Simulation summary

amorphous phase of In-Ga-Zn-O with 2:1:3 cation stoichiometry, O atom (bonded to 2 In and 1 Zn; to 2 In and 2 Zn without the defect; 2.73 Å from the defect) at an O vacancy holding two H (charge 0; as two H on metals; the missing O was bonded to 1 In, 1 Ga and 2 Zn; nearest metals Ga at 1.9 Å, Zn at 2.1 Å, Zn at 2.1 Å, In at 2.4 Å and Zn at 3.3 Å) by LAK on r2SCAN geometries (remark: such values missed their lab check; a learned potential made the glass) -> quadrupole coupling C_Q of ¹⁷O 4.59 MHz
single layer of SnS-type GeS, at +1% biaxial strain, in a form with the cell's two metals shifted opposite ways, on the polar form's lattice by r2SCAN+rVV10 (remark: not checked against measurements) -> energy relative to the polar form 247.92 meV per 4-atom cell